Simulation summary

Formula  Space group  Theory  Isochoric specific heat capacity (298 K) [J/(g K)]
Zn2SnGeP4  I-4  r2SCAN  0.396
C<sub>4</sub>H<sub>8</sub>CuN<sub>2</sub>O<sub>6</sub>  P2<sub>1</sub>/c  r2SCAN+rVV10  1.00
Ba<sub>4</sub>TeS<sub>3</sub>  Cmmm  r2SCAN+rVV10  0.250
Ba3V2O8  R-3m  r2SCAN  0.395
BaPbGeO<sub>4</sub>  P2<sub>1</sub>2<sub>1</sub>2<sub>1</sub>  r2SCAN  0.295
NiMnTi2O6  R3  r2SCAN+U  0.620
zinc gallium aluminum sulfide (ZnGaAlS<sub>4</sub>)  I-4  r2SCAN  0.523
LuOBr  P4/nmm  r2SCAN+rVV10  0.238